First-principles data

At the HSE06 (partly with r2SCAN force constants) + T-matrix and Boltzmann transport level, La on the Si site in 4H-SiC in P6$_3$mc (4H polytype, quasicubic silicon site, -1 charge state, defect density 1 × 10²⁰ cm⁻³, without phonon-electron scattering) (remark: the same calculation in r2SCAN missed its lab check on dopants that give free carriers; the defect's scattering is probably a little low; from a small supercell, whose images affect the defect strongly) shows an in-plane (⊥ c) lattice thermal conductivity at 300 K of 137 W/m-K and a phonon thermal conductivity parallel to the c-axis at T = 300 K of 121 W/m-K.